Simulation summary

Within HSE06, the point defect Pt_i in alpha-quartz SiO2 in P3_221 (charge -1, spin 1/2, about C1 symmetry, nucleus: O with 2 Si at 1.60 to 1.86 Å and 1 Pt at 2.35 Å, 2.35 Å from the atom with the most spin) (remark: this charge is never the stable one) is found to have a ¹⁷O Fermi contact term of -106 MHz, a uniaxial hyperfine constant b of the oxygen-17 nucleus (A∥ = a + 2b) of -31.3 MHz, a quadrupolar coupling constant χ of oxygen-17 of 3.96 MHz, an EFG asymmetry parameter η of 0.61, a net unpaired spin inside the atomic Voronoi polyhedron of 0.186 electrons and a s-orbital spin population in the atom's PAW sphere of 0.013 electrons.
Within RPBE on r2SCAN geometries, vacancy-mediated migration of Cu in AlTi2C in P6_3/mmc (occupying the Al lattice site, associated with a missing Al atom) (remark: the same calculation in r2SCAN missed its lab check) is found to have a diffusion activation energy at constant vacancy concentration of 0.74 eV.
Within PW6B95-D3(BJ)//ωB97X-D3(BJ), the homogeneous gas reaction Al(CH3)2Cl + CH3 → Al(CH3)2 + CH3Cl (abstraction route) (remark: the same calculation in ωB97M-V missed its lab check on activation energies; the saddle lies below the separated products) is found to have an activation enthalpy ΔH‡ at 298 K for the doublet pathway from isolated reactants of 134.3 kJ mol⁻¹.
Within PBE0-D3(BJ)//ωB97X-D3(BJ), the gas-phase dissociative ionization e⁻ + Hf(OtBu)3 → Hf(OtBu)2 + OtBu⁺ (rearranged) + 2 e⁻ (remark: not checked against measurements) is found to have a thermochemical threshold Eth(0 K) of 10.87 eV.
Within LAK + defect scattering theory, Br on Mo's site in Mo in Im-3m is found to have a residual resistivity increase per at.% of defects, dilute limit of 10.1 μΩ cm per at.%.
A Cl atom (bonded to 3 Cu of the surface) of reacted Al2Cl6 (split into Al2Cl5 (on Cu) and Cl (on Cu)) on bare Cu(111) (coverage 1.14 per nm²) was studied in RPBE ΔSCF on r2SCAN+rVV10 geometries (remark: its lab check passed, but had no case like this; other products may be lower), where its Cl 2p3/2 binding energy (referenced to the Fermi level, calibrated to one measured line) equals 198.29 eV.
ZnO:Al (P6_3mc, N_Al = 5.9×10²⁰ cm⁻³, substitutional on 1.39% of the Zn sublattice) (regularly spaced neutral dopants, constrained to the pristine r2SCAN cell, no SO coupling) was studied in LAK on r2SCAN geometries (remark: the same calculation in HSE06 missed its lab check), where its increase in the optical gap ΔEg,opt (undoped host, rigid bands, equal electron density) equals 0.923 eV, its optical effective mass for the same electron doping modeled by a rigid Fermi-level shift in the undoped host equals 0.398 m₀ and its rigid-band unscreened plasma energy of the pristine host at equal electron density equals 1.43 eV.
The step along [011] on the (100) surface of Al in Fm-3m (unreconstructed, one layer high, from the vicinal (11 -1 1) surface with terraces 15.6 Å wide, for the Al atom with 7 neighbours within 3.41 Å) was studied in PBEsol, where its outward relaxation perpendicular to the vicinal surface relative to the bulk-terminated position equals -0.10 Å and its average change from bulk in the lengths of bonds to neighboring atoms equals -1.0 %.
The point defect Cr_Cd in zinc-blende CdS in F-43m was studied in r2SCAN with HSE06 band edges (remark: this method missed its lab check), where its most positive stable charge state equals 2 e and its lowest stable net charge equals 0.00 e.
An In atom (neighbours O at 2.07, 2.10, 2.10, 2.16 and 2.44 Å; nearest metal In at 3.13 Å; 3.77 Å from the defect) at interstitial H (charge +1; as a hydroxyl; nearest metals Ga at 2.6 Å, Zn at 2.7 Å, In at 2.7 Å, In at 3.0 Å and In at 3.0 Å) in InGaZnO4 (amorphous, quench rate = 270 K/ps) was studied in HSE06 ΔSCF on r2SCAN geometries (remark: not checked against measurements; a learned potential made the glass; includes a lasting rearrangement of the glass; without the cell's charged background, about 0.2 eV higher per unit of positive charge), where its ΔBE(In 3d) relative to the In mean in the defect-free film equals 0.22 eV.
A surface S atom (bonded to H and Ge; 0.1 Å below the surface's top heavy atom; one of 4 alike) of SH/H-terminated Ge(100)-(2×1) (one of each per dimer, all SH on the same side of the dimer row) was studied in r2SCAN+rVV10, where its d(S–H) equals 1.35 Å and its d(S–Ge) equals 2.24 Å.
gaseous Ru(MeCp)(NH2) (name: amido(methylcyclopentadienyl)ruthenium) was studied in ωB97X-D3(BJ), where its minimum Ru–C distance between central atom and ligand equals 2.068 Å, its longest Ru(center)–C(ligand) distance equals 2.178 Å, its Ru–N interatomic distance equals 1.907 Å and its MeCp-Ru-N angle equals 147 degrees.
A nearest-neighbor As_Si–N_C pair in 4H-SiC (4H polytype, charge +1, spin 1/2, on the hexagonal site of C and the quasi-cubic site of Si, about Cs symmetry, nucleus: Si with 4 C at 1.86 to 1.89 Å, 3.02 Å from the atom with the most spin, mean of 2 alike) was studied in PBEsol on HSE06 geometries, where its net unpaired spin inside the atomic Voronoi polyhedron equals 0.025 electrons.
Within r2SCAN with HSE06 band edges, the point defect Ni_i in FeSi-type RuSi (growth conditions chosen to minimise the dopant's formation energy, Ni chemical potential -0.26 eV referenced to the element) (remark: an unsure finite-size correction; a lower state may be missing; not checked against measurements) is found to have a formation energy (charge 0, Fermi level at VBM) of 3.03 eV and a defect formation energy at mid-gap of 3.03 eV.
Within PBEsol, interstitial C at the asymmetric 53° grain boundary (12 -10 -2 3)/(-4 -6 10 13) in hcp Ru (site ranked 90 of 123 from the most stable by a learned potential, 0.77 solute atoms per nm²) (remark: not checked against measurements) is found to have a segregation energy relative to the most stable bulk Ru site (negative = bound) of -0.15 eV.
Ca/Hf co-substituted wurtzite Al0.67Sc0.33N with cation-site fractions of 8.33% Ca and 8.33% Hf (zero stress, single Al24Sc16Hf4Ca4N48 SQS, monodomain state) was studied in HSE06 (remark: not checked against measurements), where its piezoelectric coefficient e31 equals -0.74 C/m², its piezoelectric coefficient e15 equals -0.19 C/m² and its e31,f equals -3.56 C/m².
A nearest-neighbor Ti_Hf–V_O pair in monoclinic HfO2 in P2_1/c (charge +1, spin 1/2, on the O site with 3 Hf at a mean 2.08 Å, about C1 symmetry, nucleus: O with 1 Ti at 1.96 Å and 2 Hf at 2.09 to 2.15 Å, 1.96 Å from the atom with the most spin) was studied in HSE06, where its ¹⁷O HFC principal value Aii (lowest in magnitude) equals 1.43 MHz, its intermediate-magnitude principal value of the ¹⁷O hyperfine tensor equals 5.58 MHz, its principal component of A(¹⁷O) with the largest absolute value equals 8.01 MHz and its core-polarization contribution to the ¹⁷O isotropic hyperfine coupling constant equals -1.75 MHz.
the aqueous conversion of [Sr(NH3)(H2O)8]²⁺ (tricapped trigonal prismatic, singlet) to [Sr(NH3)(H2O)6]²⁺ (capped trigonal prismatic, singlet) (balanced with H2O(l)) was studied in LC-ωPBE-D3(BJ)/SMD//B3LYP-D4 with no outer waters (remark: not checked against measurements), where its standard-state Gibbs free energy change (25 °C) equals -13.5 kJ mol⁻¹.
the vapor-phase elimination of atomic H from SiH2(SH) to give SiH(SH) was studied in PBE0-D3(BJ)//ωB97X-D3(BJ) (remark: not checked against measurements), where its ΔE_diss(0 K) equals 2.34 eV.
Within DD-RSH-CAM, the point defect C_Zr in t-ZrO2 is found to have a transition level (+4/+2) above Ev of 2.14 eV, a transition level (+4/+2) below Ec of 4.53 eV, a transition level (+2/0) above Ev of 2.52 eV, a transition level (+2/0) below Ec of 4.15 eV, a transition level (0/-4) above Ev of 5.17 eV and a transition level (0/-4) below Ec of 1.49 eV.
GaEt3 adsorbed on bare Si(100), with buckled dimers (p(2×2)) (coverage 0.85 per nm², reacted: split into GaC4H10 (on Si) and C2H5 (on Si), 1 Ga-C bond opened) was studied in RPBE-D3//r2SCAN+rVV10 (remark: the same calculation in r2SCAN+rVV10 missed its lab check; other products may be lower), where its E_ads for reactive adsorption from the gas phase (negative if exothermic) equals -2.77 eV.
Within r2SCAN+rVV10, the reaction Si-H + H2O → Si-OH + H2 of one molecule with one Si-H bond in hydrogenated amorphous silicon carbide (SiC:H) with 42% H (modelled as Si40C44H60) (at one 1.48 Å bond picked as typical, with the attacked Si bonded to H at 1.48, C at 1.92, C at 1.93 and C at 2.03 Å, and the leaving H to 1 Si, before the molecule comes) (remark: the glass is a bond-switching model) is found to have a Bader atomic charge Q of the attacked silicon centre of 2.59 e and a Bader charge q(H) of the leaving atom of -0.66 e.
Within transition-state theory on optB88-vdW//r2SCAN+rVV10 (no better than guessing on published processes), the initial uptake of tricarbonyl(trimethylenemethane)ruthenium after the inhibitor butylphosphonic acid (100 Pa; a full layer wherever it stays) on bare Ru(0001) versus hydroxylated monoclinic ZrO2(-111), with 4.5 bridging OH per nm² (precursor at 10 Pa) (remark: r2SCAN+rVV10 missed its lab check on sticking probabilities; first steps on ideal surfaces, not a film's selectivity; this approach missed its lab check on selectivity; uptake on Ru(0001) is rough; uptake on ZrO2 is rough) is found to have a log10[uptake rate on Ru(0001) / uptake rate on ZrO2] at 150 °C of -39.7 and a log10[uptake rate on Ru(0001) / uptake rate on ZrO2] at 250 °C of -32.5.
Within ωB97M-V/C-PCM//B3LYP-D4, the aqueous cleavage of the Si-O bond of Si(OSiH3)2(SiH3)-OSiH3 (a cluster model of silicon's native oxide) by HF2⁻ (3 extra explicit H2O, [etchant] = 1 M, associative pathway) (remark: this method missed its lab check) is found to have a ΔG‡(25 °C, largest rise from reactants or any earlier minimum) of 57.3 kJ mol⁻¹ and a log10 of the Eyring rate constant per bond (s⁻¹) at 25 °C and 1 M etchant of 2.8.
the gas-phase dissociative ionization e⁻ + WSCl4 → WCl4⁺ + S + 2 e⁻ was studied in CCSD(T)//ωB97X-D3(BJ) (remark: not checked against measurements; some of this molecule's thresholds have a large triples correction), where its thermochemical threshold Eth(0 K) equals 12.23 eV.
a short-circuited Al(111)/wurtzite Al0.67Sc0.33N(0001)/Al(111) capacitor (8 cation planes thick, ordered alloy with zigzag chains of the rarer cation, fcc Al strained to fit the film, abrupt single-domain model, with 2/3 N added for each outermost cation at its top interface, polarized toward the top interface) was studied in r2SCAN+rVV10 (remark: not checked against measurements; an electrode reconstructed; an electrode reconstructed in the reference capacitor), where its top-interface CBO shift from the stoichiometric-interface value equals -0.16 eV.
Within r2SCAN+rVV10, one aluminum atom on an unsupported 1H-phase WS2 monolayer with one sulfur vacancy on the upper side (adsorption from the upper side, relaxed) (remark: this method missed its lab check) is found to have a height above the mid-plane of the sheet of 2.02 Å.
The reaction Si-O + NH3 → Si-NH2 + H-O of one molecule with one Si-O bond in porous OSG (SiCOH) with CH3/Si = 2/3 (Si27C18O45H54 cell) (for one representative 1.62 Å Si–O bond, attacked Si coordinated by 3 O and 1 C, leaving O by 2 Si, Si–O–Si angle 152°) was studied in PBE0-D3(BJ) on r2SCAN+rVV10 geometries (remark: barely checked against measurements; the glass is a bond-switching model; probably about 0.2 eV too low, to judge by coupled cluster on molecules), where its energy of the activated complex relative to the free gas and the bare glass equals 1.60 eV and its energy barrier relative to the most stable pre-reaction complex at the bond equals 1.98 eV.
the decomposition of surface-bound SiH2F to surface-bound SiH2 and fluorine adatom on Rh(211) was studied in harmonic transition-state theory on optB88-vdW//rev-vdW-DF2 (remark: the same calculation in rev-vdW-DF2 missed its lab check on barriers; only an estimate, as no saddle converged), where its log₁₀(k_−1/s⁻¹), reverse step, per site with θ = 1 for each reacting adsorbate, T = 300 °C equals 6.9.
Within PBE0-D3(BJ) on r2SCAN+rVV10 geometries, the reaction Si-O + NH3 → Si-NH2 + H-O of one molecule with one Si-O bond in a-SiOₓ (x = 1.75, Si40O70 model) (one site chosen for a low-lying TS, d(Si–O) = 1.63 Å, ∠Si–O–Si = 137°, 4 O on the attacked Si, 2 Si on the leaving O) (remark: the same calculation in r2SCAN+rVV10 missed its lab check on reaction energies; the glass is a bond-switching model) is found to have an energy change on reaction, starting from the free gas and the gas-free glass (negative when favoured) of -0.02 eV.
Within HSE06 on r2SCAN+rVV10 geometries, the polar Pca2₁ phase of HfO2 with 75 cat.% Zr (cell relaxed to zero stress, single Zr24Hf8O64 SQS, lowest-energy polarization inversion path found with no imposed uniformity, 32 f.u.) (remark: not checked against measurements; its saddle is one of uniform reversal) is found to have a polarization switching barrier of 49.5 meV per formula unit.
CH3C(CH2)(CH3)N* dissociation to CH3C(CH3)N* + CH2* on Al3Ta(110)-Al was studied in harmonic transition-state theory on r2SCAN+rVV10//rev-vdW-DF2 (remark: the same calculation in rev-vdW-DF2 missed its lab check on barriers), where its base-10 logarithm of the forward reaction rate constant in s⁻¹ at 200 °C equals 4.6, its base-10 logarithm of the forward reaction rate constant in s⁻¹ at 300 °C equals 6.1, its base-10 logarithm of the forward reaction rate constant in s⁻¹ at 400 °C equals 7.2 and its log₁₀(k_−1/s⁻¹), reverse step, per site with θ = 1 for each reacting adsorbate, T = 300 °C equals 4.2.